ordered Mo0.875W0.125N (C2/m)
functional: BEEF-vdW
remark: doubtful: it includes the strain energy of another functional's geometry
energy of mixing from MoN and WN in the P63/mmc structure: 6.878 meV/atom